Computed values

Q: What does r2SCAN+rVV10 with HSE06 band edges give for the arsenic vacancy in chalcopyrite In₀.₅Al₀.₅As (remark: further charges may be stable)?
A: The transition level (-1/+1) above E_v is 1.15 eV and the transition level (-1/+1) below E_c is 0.49 eV.

Q: What does r²SCAN give for interstitial phosphorus diffusion in zinc-blende ZnSe (singly positive) (remark: this method missed its lab check)?
A: The three-dimensional diffusion barrier is 0.73 eV.

Q: What does r2SCAN+rVV10 with HSE06 band edges give for iodine substituting for sulfur in 2H-moly disulfide?
A: The ZPL for capture of a valence-band hole (initial charge state 0) is 1.04 eV, the relaxation energy for hole capture in charge state 0 is 0.05 eV, the vertical emission energy for radiative hole capture by the 0 state is 0.99 eV and the emission linewidth at 300 K for hole capture by the 0 charge state is 0.12 eV.

Q: What does r²SCAN give for the (001) surface of Cr2 Fe1 Te4 (No. 12) (outermost layer Te, subsurface Fe and, on the other side, outermost layer Cr, subsurface Te)?
A: The average surface energy of the two slab faces is 0.69 J m-2 and the mean tensile surface stress τ (in-plane average) is 0.9 N/m.